Calculated properties

We ran SevenNet-l3i5 (machine-learned potential) on ZnAu2Sn [Pm] (remark: doubtful: it relaxed to a cell whose proportions differ from the given one's by over 8%) and found that its V/N is 20.7 A^3/atom.
We ran LAK on WRu2Zn [Fm-3m] and found that its V/N is 14.5 A^3/atom.